Computed values

Formula & Symmetry & Case & Method & Remark & Result \\
\hline
vacuum-separated ZrO2 (001) slab containing 6 cation planes and constructed from the non-centrosymmetric orthorhombic structure (space group Pca2_1) & - & polar axis c, 1×2 cell, with 1 × (O²⁻ added on the positive face and O²⁻ taken off on the negative face) per 53 Å² cell & r2SCAN on r2SCAN+rVV10 geometries & not checked against measurements & surface energy σ (mean of both faces) 1.87 J/m^2; energy with respect to the bulk monoclinic (P21/c) phase 569.2 meV per cation; total energy of the corresponding bulk phase relative to the bulk m-phase (P21/c) 50.0 meV per cation; electron potential energy in vacuum outside the positive polar surface minus that outside the negative one -0.61 eV \\
substrate-free HfO2 film 8 cation layers thick, cut parallel to the (011) plane of the monoclinic P21/c crystal & - & at +1.5% biaxial strain, bare & LDA on r2SCAN+rVV10 geometries & not checked against measurements & surface energy σ (mean of both faces, relative to the equally strained crystal) 1.76 J/m^2; energy relative to the unstrained bulk monoclinic (P21/c) phase 557.3 meV per cation; energy of the equally strained parent crystal relative to the unstrained bulk monoclinic (P21/c) phase 30.6 meV per cation; unsigned vacuum potential jump ΔV_vac between opposite faces 0.00 eV \\
a free-standing (-111) film of 5 cation layers cut from monoclinic (P21/c) Hf0.5Zr0.5O2 & - & Hf and Zr in alternate planes, in-plane lattice relaxed, with areas as cut, bare & r2SCAN+rVV10 & not checked against measurements & surface energy σ (mean of both faces) 1.40 J/m^2; energy with respect to the bulk monoclinic (P21/c) phase 383.8 meV per cation; unsigned vacuum potential jump ΔV_vac between opposite faces 0.02 eV \\
5-cation-layer unsupported (001) slab of anatase TiO2 (space group I41/amd) & - & bare & r2SCAN on r2SCAN+rVV10 geometries & not checked against measurements & surface energy σ (mean of both faces) 1.18 J/m^2; unsigned vacuum potential jump ΔV_vac between opposite faces 0.00 eV \\
cubic Al2Pt(311) & Fm-3m, cubic & outer planes as cut: Al/Al/Pt/Al at depths of 0.0/0.9/1.3/1.8 Å & optB88-vdW//rev-vdW-DF2 & not checked against measurements & surface energy σ (at mid-range chemical potentials) 1.51 J/m^2 \\
NiSi & Pnma & (201) surface, outer planes as cut: Si/Ni/Si/Ni at depths of 0.0/0.4/0.5/0.6 Å, axes: 5.2 × 3.4 × 5.6 Å & rev-vdW-DF2 & not checked against measurements & surface energy σ 2.34 J/m^2 \\